{"compound": "reduced-density amorphous InGaZnO4 (ρ = 5.53 g cm⁻³)", "system": "In atom (bonded to 5 O; 3.96 Å from the defect) at an O vacancy holding two H (charge 0; as two H on metals; the missing O was bonded to 4 In; nearest metals In at 2.1 Å, In at 2.3 Å, In at 2.3 Å, In at 2.5 Å and Zn at 3.5 Å)", "method": "r2SCAN meta-GGA", "remark": "such values missed their lab check, which had only other elements; a learned potential made the glass; the structure isn't a minimum in HSE06", "quadrupole coupling C_Q of ¹¹⁵In [MHz]": -158, "field-gradient asymmetry η": 0.41}
{"compound": "amorphous In-Ga oxide (In:Ga = 3:1)", "system": "In atom (bonded to 6 O; 3.21 Å from the defect) at interstitial H (charge -1; as a hydroxyl; nearest metals Ga at 2.5 Å, Ga at 2.5 Å, In at 2.5 Å, In at 2.6 Å and In at 2.7 Å)", "method": "HSE06 on r2SCAN geometries", "remark": "such values missed their lab check, which had only other elements; a learned potential made the glass; metals trap two of the electrons, and in HSE06 such forms are almost never as stable as charge +1", "quadrupole coupling C_Q of ¹¹⁵In [MHz]": 244}